## 6H-silicon carbide in P6₃mc, No. 186, P63mc before relaxation
SCAN results
remark: doubtful: it includes the strain energy of another functional's geometry
energy relative to the R3m structure: -727.7 meV/atom